Computed values

Q: What does Boltzmann transport at a constant relaxation time (r²SCAN's bands fitted to HSE06's, with spin-orbit coupling) give for Hg2SeS (space group I-42d) (temperature: 300, bands: hse06)?
A: The thermopower of the undoped material at 300 K is -76 uV/K.

Task: estimate the Boltzmann transport at a constant relaxation time (r²SCAN's bands fitted to HSE06's, with spin-orbit coupling) result for La2GeS (space group I41/amd) (temperature: 300, bands: hse06).
Answer: thermopower of the undoped material at 300 K -4 uV/K

Task: estimate the Boltzmann transport at a constant relaxation time (r²SCAN's bands fitted to HSE06's, with spin-orbit coupling) result for BiPbSbTe (space group R3m) (temperature: 300, bands: hse06).
Answer: thermopower of the undoped material at 300 K 8 uV/K